[HISS] B4PAsSb2 in R3m, (11-20) surface, 7.0 Å film: calculated electronic band gap = 1.43 eV
[HSE06] ScNbB3 in Cmcm, (001) surface, 6.2 Å film: mean density of states in a window of roughly ±0.2 eV centred on E_F = 0.371 states/eV per atom
[HISS] TiTa2Ru5Al2 in P4/mmm, (110) surface, 8.7 Å film (remark: doubtful: it includes the strain energy of another functional's geometry): surface energy σ = 2.97 J m-2
[MGGAC] SrCo4Ge6, (001) film, about 8 Å thick (on the ordered crystal's own axes): valence band maximum below the vacuum level = 4.62 eV
[PBEsol+DMFT] Nb2Mn3Ge in P6_3/mmc: max. long-lived d moment (PM state) = 1.292 Bohr magnetons, largest unscreened (instantaneous) d-shell local moment = 2.362 Bohr magnetons
[r2SCAN] (10-10)-oriented CaLa2Ag6 surface in P6/mmm, 21.4 Å thick: workfunction = 3.37 eV
[HSE06] RbCsAu4AsP in F222: photon energy at which the absorption coefficient reaches 10 μm⁻¹ = 1.925 eV, optical reflectance for 589 nm light = 42.08 %, refractive index at 589 nm = 4.274, refractive index at 193 nm = 1.425, imaginary refractive index (193 nm) = 1.034
[PET-OMAD-S (machine-learned potential)] CaPdCd in Pnma, neutral calcium on the cadmium site, relative to the pure elements, supercell of 24 atoms: formation energy = 0.33 eV